DFT results

rev-vdW-DF2 run on CH3C(CH)C(CH2)CH3(ads) → CH3C(C)C(CH2)CH3(ads) + H(ads) on the Ru(0001) surface (remark: this method missed its lab check) finished: ETS − EIS, with the adsorbed reactant as initial state = 0.25 eV
optB88-vdW//rev-vdW-DF2 run on the reaction MoCl2* → MoCl* + Cl* on Mo(110) precovered with 5.3 C per nm², 1.12 nm² cell (remark: the same calculation in rev-vdW-DF2 missed its lab check on clean surfaces' barriers; the surface itself rearranges; the layer has a lower arrangement that the search missed; the layer rearranges into a higher form than its reference, and a lower one may exist) finished: ETS − EIS, with the adsorbed reactant as initial state = 0.27 eV
r2SCAN+rVV10//rev-vdW-DF2 run on surface reaction NH(ads) → H(ads) + N(ads) on Rh(111) (remark: the same calculation in rev-vdW-DF2 missed its lab check; the slab's lower magnetic state isn't used) finished: ETS − EIS, with the adsorbed reactant as initial state = 1.18 eV